| Crystal | Symmetry | Functional | Result |
|---|---|---|---|
| CeIr5 | P6/mmm, No. 191 | r2SCAN | stiffness matrix element C11 361 GPa; stiffness matrix element C12 194 GPa; stiffness matrix element C13 168 GPa; stiffness matrix element C33 516 GPa; stiffness matrix element C44 112 GPa |
| MgNiO6Si2 | C2/c, No. 15 | r2SCAN+U | stiffness matrix element C11 255 GPa; stiffness matrix element C12 80.5 GPa; stiffness matrix element C13 70.5 GPa; stiffness matrix element C22 219 GPa; stiffness matrix element C23 99.8 GPa; stiffness matrix element C33 315 GPa |
| O4ScU | P2_1/c, No. 14 | r2SCAN+U | stiffness matrix element C46 -34.3 GPa |
| Cu2Hf3Se8Tl2 | C2/m, No. 12 | r2SCAN+rVV10 | stiffness matrix element C44 32.9 GPa; stiffness matrix element C55 11.5 GPa; stiffness matrix element C66 22.6 GPa; stiffness matrix element C15 -0.9 GPa; stiffness matrix element C25 2.2 GPa; stiffness matrix element C35 6.9 GPa |
| LaY3As4 | Cmmm | r2SCAN+rVV10 | stiffness matrix element C11 148 GPa; stiffness matrix element C12 26.2 GPa; stiffness matrix element C13 66.0 GPa; stiffness matrix element C22 189 GPa; stiffness matrix element C23 26.0 GPa; stiffness matrix element C33 147 GPa |
| C9H9ClN2O2 | P-1, No. 2 | r2SCAN+rVV10 | stiffness matrix element C44 7.9 GPa; stiffness matrix element C55 4.1 GPa; stiffness matrix element C66 4.5 GPa; stiffness matrix element C14 0.1 GPa; stiffness matrix element C15 1.3 GPa; stiffness matrix element C16 0.2 GPa |
| SrLaMnN4 | P21/m | r2SCAN | stiffness matrix element C44 32.8 GPa; stiffness matrix element C55 33.6 GPa; stiffness matrix element C66 29.9 GPa; stiffness matrix element C15 -29.4 GPa; stiffness matrix element C25 -3.2 GPa; stiffness matrix element C35 -23.1 GPa |
| Ir2Mn | Cm, No. 8 | r2SCAN | stiffness matrix element C46 19.3 GPa |